Pd₂TlBi in P4/nmm, tetragonal by GGA-PBE → formation energy from the elements -0.1 eV/atom
AgSn₂SbTe₄ in R3̄m, rhombohedral by r²SCAN → formation energy from the elements -0.2 eV/atom
Pd2Zn in Pnma by r²SCAN → formation energy from the elements -0.5 eV/atom
Cs2ScGaS4 in C2 by HSE → formation energy from the elements -1.5 eV/atom
Li₅PrZnSb₃ in R3m, rhombohedral by r2SCAN+rVV10 → formation energy from the elements -0.7 eV/atom
RbHg₂TiF₆ in P312, trigonal by r2SCAN+U → formation energy from the elements -2.7 eV/atom
LiAg₄As₂ in R3̄m, rhombohedral by r²SCAN → formation energy from the elements -0.1 eV/atom
Ca₂Pd₃B in R3̄m, rhombohedral by r²SCAN → formation energy from the elements -0.4 eV/atom
LaZn3As3 in P63/mmc by r²SCAN → formation energy from the elements -0.7 eV/atom
ScVMoCrC4 in P3m1, no spin by r²SCAN → formation energy from the elements -0.3 eV/atom
LiMnRhAs in F-43m by r²SCAN → formation energy from the elements -0.5 eV/atom
YB₃C₃ in R3̄c, rhombohedral by r²SCAN → formation energy from the elements -0.3 eV/atom